DFT results

Within rev-vdW-DF2, SiH₃CH₃* dissociating to SiH₂CH₃* + H* on Ni/Si-terminated NiSi(111) at 1.3 iPr-amd/nm² (1.54 nm² cell, iPr-amd: N,N'-diisopropylacetamidinate) (remark: this method missed its lab check on clean surfaces' barriers; only an estimate, as no saddle converged) is found to have a reverse barrier referenced to the products adsorbed separately of 1.17 eV and an ETS − E(gas-phase reactant) of -0.21 eV.

the reaction Si3H8* → SiH3SiH2* + SiH3* on Ru/Si-terminated CsCl-type RuSi(110) precovered with 6.2 CO per nm² (in-plane cell area 0.97 nm²) was studied in rev-vdW-DF2 (remark: this method missed its lab check on clean surfaces' barriers; the barrier may be too high, as the path starts above the reactants' lowest state; the saddle has no imaginary mode on a rigid slab; the surface itself rearranges), where its reverse barrier referenced to the products adsorbed separately equals 2.16 eV and its ETS − E(gas-phase reactant) equals -0.17 eV.

Within rev-vdW-DF2, the SiH₄* → SiH₃* + H* step on a CoSi(100) slab with Co/Si termination and 3.2 Me-amd per nm² already adsorbed (1.56 nm² cell, Me-amd: N,N'-dimethylacetamidinate) (remark: this method missed its lab check on clean surfaces' barriers; the layer rearranges into a lower form than its reference; the layer has a lower arrangement that the search missed) is found to have a reverse barrier referenced to the products adsorbed separately of 0.59 eV.

HCOOH* → HCOO* + H* on Mo(110) precovered with 4.5 N(CH₃)₂/nm² (in-plane cell area 1.12 nm²) was studied in RPBE//rev-vdW-DF2 (remark: the layer rearranges into a higher form than its reference, and a lower one may exist; an adsorbed state may be short-lived; the barrier may be too high, as the path starts above the reactants' lowest state), where its reverse barrier referenced to the products adsorbed separately equals 1.11 eV.

Within rev-vdW-DF2, the reaction HCOOH* → COOH* + H* on Ru(10-15) precovered with 1.2 dmbd per nm² (1.69 nm² cell, dmbd: 2,3-dimethylbutadiene) (remark: this method missed its lab check on clean surfaces' barriers) is found to have a reverse barrier referenced to the products adsorbed separately of 1.09 eV.

the surface step Si₃H₈* + Br* → SiH₃SiH₂SiH₂* + HBr* on the Si-terminated (112) surface of tetragonal WSi₂ with 6.4 pre-adsorbed Br per nm² (in-plane cell area 1.24 nm²) was studied in r²SCAN+rVV10//rev-vdW-DF2 (remark: the same calculation in rev-vdW-DF2 missed its lab check on clean surfaces' barriers; the surface itself rearranges; the layer rearranges into a lower form than its reference; the layer has a lower arrangement that the search missed; the barrier may be too high, as the path starts above the reactants' lowest state; the layer rearranges into a higher form than its reference, and a lower one may exist), where its reverse barrier referenced to the products adsorbed separately equals 1.08 eV.